{"formula": "interstitial O near the interface of amorphous Al2O3 on bixbyite In2O3(001)", "case": "2.7 Å into the amorphous Al2O3 from interface 2, bonded to 1 Al + 1 In + 1 O at charge +2, bonded to 3 Al at charge -2", "xc": "HISS", "remark": "one site in one model; shallow levels aren't counted; the defect moves or rebonds away from this site; its depth differs with its charge", "thermodynamically stable charge state q at E_F = E_v of bixbyite In2O3 [e]": 2, "stable charge state with the Fermi level at the conduction band minimum of bixbyite In2O3 [e]": -2}